Simulation summary

| formula | space group | system | method | adsorption energy E_ads of C at the HSE06 level [eV] |
|---|---|---|---|---|
| MgB2C2 | Pnnm | (100) surface | the study of adsorption in HSE06 (starting from r2SCAN's structures) | 4.68 |